First-principles data

crystal  space group  system  theory  remark  closest hydrogen–bismuth distance, charge state +1 [angstrom]  magnitude of the H displacement from its lattice site for defect charge +1 [angstrom]  closest hydrogen–bismuth distance, charge state -3 [angstrom]  magnitude of the H displacement from its lattice site for defect charge -3 [angstrom]
rhombohedral Bi3SbTe6  R-3m, rhombohedral  H(Te), chemically ordered alloy, 6c position with a first shell of 3 Bi at a mean radius of 3.07 Å  DD-RSH-CAM  this charge state isn't settled  1.91  1.21  1.84  1.52